Computed values

Task: estimate the PBE+U result for Eu₄Au₇Sn₉ in No. 115.
Answer: ΔHf -0.52 eV per atom

Task: estimate the DFT-LDA result for YAg₂Al₃ in No. 191 (remark: doubtful: it includes the strain energy of another functional's geometry).
Answer: ΔHf -0.35 eV per atom